When the (110) face of Sc2IrCo (Fm-3m) (6.7 Å thick layer) is calculated with GGA-PBEsol (remark: doubtful), the magnetization M is 0.00 Bohr magnetons per atom.
We ran GGA-PBEsol on the (110) face of Mn5ZnGa4 (P4/mmm) (7.6 Å thick layer) and found that its magnetization M is 1.30 Bohr magnetons per atom.